Simulation summary

We ran SevenNet-l3i5 (machine-learned potential) on InGaAl2O6 (Cm) (remark: doubtful: the cell and its end members may not have kept one structure) and found that its GaAlO3–InAlO3 mixing energy (Cm endmembers as reference) is -35.46 meV per atom.